Calculated properties

compound & space group & system & functional & wavenumber of the lowest-lying optical phonon at the Brillouin zone centre (negative if imaginary) [cm-1] \\
\hline
PtMg$_2$ & Fm-3m & keeping the PtIn$_2$ lattice & PET-OMat-S (machine-learned potential) & 153.8 \\